When an O atom (bonded to 1 In, 1 Ga and 1 Zn at 1.89 to 2.14 Å) in amorphous InGaZnO4 of low density (5.53 g/cm³) (defect-free, quenched sample 7) is calculated with LAK on r2SCAN geometries (remark: such values missed their lab check; a learned potential made the glass), the quadrupole coupling C_Q of ¹⁷O is 4.12 MHz.